bare Pnma-NiSi(010) (shortest cell edge along b), surface Ni atom (bonded to 4 Si, and to Cl of the adsorbate; 0.1 Å above the adsorbate-free surface's top heavy atom) beside intact adsorbed Si2Cl6, coverage 0.89 per nm²; RPBE ΔSCF on r2SCAN+rVV10 geometries (remark: its lab check passed, but had no case like this; the thin slab distorts; the surface is metastable, as it has a lower form; its calibration, in a metal, may not carry over; at best metastable, as a reacted form is lower); core-level Ni 2p3/2 binding energy (from the Fermi level, calibrated to one measured line) 852.83 eV